InTeBr in P21/c
functional: r²SCAN+rVV10
frequency of the softest optical mode at the Brillouin-zone center: 29 cm-1
maximum zone-center phonon frequency with LO-TO splitting: 224 cm-1

RbAuO2 in Cmcm
functional: DFT (r2SCAN)
effective mass of electrons: 1.34 m₀

NaLiH2 in R-3m
functional: DFT (r2SCAN)
atomic volume: 10.9 Å³/atom

CsClO2 in Cmcm
functional: DFT (r2SCAN)
mass density: 3.60 g/cc
energy above the convex hull of competing phases: 358 meV atom⁻¹
E_coh per atom: 2.70 eV/atom